Calculated properties

Within r2SCAN+rVV10, Au(100) deposited on SnF3(100) is found to have a shortest interfacial contact distance of 2.55 Å and a dipole-induced potential shift at the interface of -0.278 eV. Within r2SCAN+rVV10, Al(100) deposited on 4H SiC(10-10) is found to have a shortest interfacial contact distance of 1.96 Å and a dipole-induced potential shift at the interface of -0.367 eV. Within r2SCAN+rVV10, NiSi(001) deposited on CaGa4O7(110) is found to have a shortest interfacial contact distance of 1.68 Å and a dipole-induced potential shift at the interface of 0.725 eV. Within r2SCAN+rVV10, WB(001) deposited on SiC2N4(100) is found to have a shortest interfacial contact distance of 1.50 Å. Mo2GaC(10-12) deposited on BaNiF6(11-20) was studied in r2SCAN+rVV10, where its shortest interfacial contact distance equals 1.94 Å and its dipole-induced potential shift at the interface equals -3.12 eV. Fm-3m Ir(100) on F-43m GaAs(100), fit 4 was studied in r2SCAN+rVV10, where its shortest interfacial contact distance equals 2.47 Å and its dipole-induced potential shift at the interface equals 0.0553 eV. TaO2(100) deposited on hexagonal CuAlO2(11-20) was studied in r2SCAN+rVV10, where its shortest interfacial contact distance equals 1.72 Å and its dipole-induced potential shift at the interface equals 1.34 eV. Within r2SCAN+rVV10, ZrSi2(001) deposited on SrMg2Bi2(10-11) is found to have a shortest interfacial contact distance of 2.73 Å and a dipole-induced potential shift at the interface of 0.864 eV. Within r2SCAN+rVV10, HfGe2(010) deposited on CoAsS(010) is found to have a shortest interfacial contact distance of 2.46 Å and a dipole-induced potential shift at the interface of -1.24 eV. Within r2SCAN+rVV10, YP(100) deposited on tetragonal PbTiO3(100) is found to have a shortest interfacial contact distance of 2.43 Å and a dipole-induced potential shift at the interface of 0.328 eV. Pt(100) deposited on PtGeSe(010) was studied in r2SCAN+rVV10, where its shortest interfacial contact distance equals 2.39 Å and its dipole-induced potential shift at the interface equals 0.591 eV. PtSi(101) deposited on Ga2Se3(010) was studied in r2SCAN+rVV10, where its shortest interfacial contact distance equals 2.44 Å and its dipole-induced potential shift at the interface equals 0.200 eV. Ru(0001) deposited on FeBO3(0001) was studied in r2SCAN+rVV10, where its shortest interfacial contact distance equals 2.05 Å and its dipole-induced potential shift at the interface equals -1.12 eV. Within r2SCAN+rVV10, Pd(110) deposited on BaSiN2(010) is found to have a shortest interfacial contact distance of 2.24 Å and a dipole-induced potential shift at the interface of 3.62 eV. Within r2SCAN+rVV10, V3Ge(100) deposited on Nd2O3(0001), fit 2 is found to have a shortest interfacial contact distance of 1.85 Å and a dipole-induced potential shift at the interface of 1.43 eV. Within r2SCAN+rVV10, SrPd2(111) deposited on hexagonal MoS2(0001) is found to have a shortest interfacial contact distance of 2.57 Å and a dipole-induced potential shift at the interface of -1.74 eV. Within r2SCAN+rVV10, Pm-3m HfIr3(100) on C2/m Lu2Si2O7(110) is found to have a shortest interfacial contact distance of 2.19 Å and a dipole-induced potential shift at the interface of 1.35 eV. Co2AlSi2(11-20) deposited on cubic La2O3(110) was studied in r2SCAN+rVV10, where its shortest interfacial contact distance equals 1.70 Å and its dipole-induced potential shift at the interface equals 2.81 eV. Within r2SCAN+rVV10, Fm-3m YH2(111) on Ia-3 Gd2O3(110), fit 2 is found to have a shortest interfacial contact distance of 2.23 Å and a dipole-induced potential shift at the interface of 1.40 eV. P6/mmm VB2(10-11) on P63mc BeO(10-10) was studied in r2SCAN+rVV10, where its shortest interfacial contact distance equals 1.64 Å and its dipole-induced potential shift at the interface equals 0.919 eV. TiGe2(010) deposited on RbLaS2(0001) was studied in r2SCAN+rVV10, where its shortest interfacial contact distance equals 3.53 Å and its dipole-induced potential shift at the interface equals 2.30 eV. Within r2SCAN+rVV10, Al(111) deposited on MnPS3(001) is found to have a shortest interfacial contact distance of 3.22 Å and a dipole-induced potential shift at the interface of -0.0605 eV. monoclinic MoO2(010) deposited on In6WO12(0001) was studied in r2SCAN+rVV10, where its shortest interfacial contact distance equals 1.93 Å and its dipole-induced potential shift at the interface equals 1.49 eV. Within r2SCAN+rVV10, YP(100) deposited on SrCN2(01-12) is found to have a shortest interfacial contact distance of 2.45 Å and a dipole-induced potential shift at the interface of 1.41 eV.